First-principles data

| crystal | space group | system | method | remark | result |
|---|---|---|---|---|---|
| FeB-type lanthanum monosilicide | - | (010) surface plane, d_slab = 4.0 Å | PBEsol | - | conduction band minimum below the vacuum level 2.4 eV |
| NiAl | - | (110) film, about 14 Å thick, with Fe for the outermost Al | vdW-DF-C09 | - | average DOS within approximately ±0.2 eV of the Fermi level 0.646 states/eV per atom; spin polarization near the Fermi level -36.27 %; maximum site-projected spin moment 2.955 μ_B |
| tetragonal Al2GaAs3 | I-4m2 | (100) surface plane, d_slab = 6.0 Å | LDA | doubtful: it includes the strain energy of another functional's geometry | E_surf 0.9 J/m² |
| β-gallium(III) oxide | - | (100) surface plane, d_slab = 6.0 Å | optB88-vdW | doubtful: it includes the strain energy of another functional's geometry | E_surf 0.7 J/m² |
| M'-yttrium tantalate | - | (010) surface plane, d_slab = 10.8 Å | HSE06@PBE | - | ionization energy 8.8 eV |
| WSSe | - | sheet, under -1% of biaxial strain in its plane | HSE06@PBE | doubtful | ionization energy 5.3 eV |
| orthorhombic Al3NiPtRh | Amm2 | - | MACE-MPA-0 (machine-learned potential) | - | isotropic shear modulus μ (Hill approximation) 47.18 GPa; VRH Young's modulus 130.4 GPa |
| cubic ordered Al0.25Ga0.75Sb | P-43m | - | PBE | - | average volume per atom 30 Å³/atom |
| HgTe | F-43m | (110) surface, 11.5 Å film | r²SCAN+D3(BJ) | doubtful: it includes the strain energy of another functional's geometry | E_surf 0.3 J/m² |
| rhombohedral Co3RuSi4 | R3 | - | PBE | - | a-axis length 6.384 Å; length of lattice vector c 7.873 Å |
| hexagonal PbAgY | P-62m | (10-10) surface plane, d_slab = 19.6 Å | PBE | - | E_surf 1.0 J/m² |
| orthorhombic iron oxyfluoride | Pmn21 | neutral missing fluorine atom, 24-atom simulation cell | PW91 | - | net spin magnetic moment per cell 0.936 μ_B; maximum site-projected spin moment 3.513 μ_B |
| tetragonal TlAuSe2 | I-4m2 | (100) surface plane, d_slab = 5.5 Å | r²SCAN+rVV10 | - | calculated bandgap energy 0.0 eV |
| Ge2Si | Pmn21 | - | rev-vdW-DF2 | doubtful: it includes the strain energy of another functional's geometry | formation enthalpy 0.0 eV per atom |
| monoclinic CuAgF4 | P21/c | - | LDA | doubtful: it includes the strain energy of another functional's geometry | formation enthalpy -1.4 eV per atom |
| MoW2S6 | - | neutral Mo vacancy in a sheet, 36-atom cell | r2SCAN | - | ionization energy 5.9 eV |